DFT results

rev-vdW-DF2 on r²SCAN+rVV10 geometries predicts that the reaction Si-H + H2S → Si-SH + H2 of one molecule with one Si-H bond in hydrogenated amorphous Si network (H12Si108) in which 10% of the atoms are H (one 1.5 Å Si–H bond chosen for a low-energy product, attacked Si bonded to 1 H and 3 Si, leaving H bonded to 1 Si) (remark: barely checked against measurements; a learned potential made the glass; some cells of the glass have a lower form; probably about 0.2 eV too low, to judge by coupled cluster on molecules) has a transition-state energy (relative to the free gas and the empty glass) of 1.31 eV.
PBEsol on r²SCAN geometries predicts that a Fe substitutional on B in HfB2 (hafnium diboride) in P6/mmm, No. 191 (chemical-potential range limited by precipitation of the pure elements or by vacancies forming spontaneously, without other compounds as competing phases) (remark: not checked against measurements; may not be converged with the cell's size) has a solution energy (Hf-rich, Fe from bulk Fe) of 2.39 eV and a solution energy (B-rich, Fe from bulk Fe) of 4.01 eV.
r2SCAN gives a Si dangling bond back-bonded to two O atoms and one Si atom near the SiO2/Si0.75Ge0.25(110) interface (Si0.75Ge0.25 strained to Si) (1.4 Å into the amorphous SiO2 from interface 1, total charge 0, reaction: Si-H + NH3 → Si-NH2 + H2) (remark: one path at one site in one model; an end point may not be fully relaxed; more than one step, with one saddle converged; not checked against measurements) an energy of the transition state relative to the neutral passivated site alone and NH3 in the gas of 1.09 eV.
harmonic transition-state theory on r²SCAN+rVV10//rev-vdW-DF2 gives the reaction HI* → H* + I* on Ru(0001) precovered with 0.6 cymene per nm² (1.59 nm² cell, cymene: p-cymene) (remark: the same calculation in rev-vdW-DF2 missed its lab check on clean surfaces' barriers; the path may rise further; only an estimate, as no saddle converged) a log10 of the backward rate constant in s⁻¹ (300 °C, per site at unit coverages) of -9.7.
RPBE//rev-vdW-DF2 gives the reaction Hf(CH3O)(MeCp)(CH3)* → Hf(CH3O)(MeCp)* + CH3* on Si-terminated HfSi(210) (axes b < c < a) (remark: this method puts whole depositions too far uphill) a reaction energy (each species adsorbed separately) of 0.54 eV.
LAK predicts that Cl replacing N in a stack of amorphous HfO2 and amorphous SiO2 between TiN(001) electrodes, O excess 1.7 nm⁻² (in the electrode's outer plane at interface 1 (with the amorphous HfO2), at a site bonded to 5 Ti, 8.6×10¹³ per cm²) (remark: one site in one model; only its sign was checked against measurements) has a shift of the electron barrier (positive if the effective work function rises) of -0.11 eV.
r²SCAN on HSE06 geometries predicts that a Fe substitutional on Si in zinc blende Si0.5Ge0.5 (an ordered alloy, charge 0, spin 2, about C3v symmetry, nucleus: Ge with 4 Si at 2.39 to 2.40 Å, 6.06 Å from the atom with the most spin, mean of 6 alike) (remark: a mean over unlike nuclei or directions) has a net spin on the atom (in its Voronoi cell) of 0.016 electrons.
RPBE//rev-vdW-DF2 gives MoOBr3 adsorbed on Si-terminated Mo5Si3(110) (remark: the same calculation in rev-vdW-DF2 missed its lab check on binding energies) a harmonic free energy of adsorption at 10 Pa (200 °C) of -0.18 eV, a harmonic free energy of adsorption at 10 Pa (300 °C) of 0.14 eV and a harmonic free energy of adsorption at 10 Pa (400 °C) of 0.46 eV.
r²SCAN on HSE06 geometries gives Al on C's site next to a vacancy of C in C in Fd-3m (charge -1, spin 1, about D3d symmetry, nucleus: C with 4 C at 1.54 to 1.55 Å, 2.46 Å from the atom with the most spin, mean of 6 alike) a net spin on the atom (in its Voronoi cell) of 0.016 electrons.
rev-vdW-DF2 predicts that gaseous V(S2CNEt2)2O (from the crystal with space group P21/c, Z = 4 per primitive cell) has a dipole moment of 6.35 D, a mean V-O bond length of 1.595 Å and a mean V-S bond length of 2.416 Å.
r2SCAN gives an O atom (bonded to 3 Ga at 1.87 to 1.96 Å) in In-Ga-O in the amorphous phase (In:Ga at. ratio 1:5) (defect-free, melt-quenched sample 7) (remark: such values missed their lab check; a learned potential made the glass; the sign means little, as η is near 1) a quadrupole coupling C_Q of ¹⁷O of 4.48 MHz and a field-gradient asymmetry η of 0.98.
r2SCAN predicts that Sb migration by the vacancy mechanism in NiAl in Pm-3m (on Al's site, paired with a vacancy of Al) (remark: not checked against measurements; an upper bound; activation energies built on it missed their lab check) has a migration barrier (in all three dimensions) of 2.39 eV and a top of the highest hop in which the guest moves (above the lowest guest-vacancy pair) of 1.80 eV.